Computed values

GeH4 adsorbed on the bare (110) facet of W, coverage 0.88 per nm², reacted: split into GeH (on W) and 3 × H (on W), 3 Ge-H bonds opened / r²SCAN+rVV10 / nonlocal dispersion contribution to the adsorption energy: -0.35 eV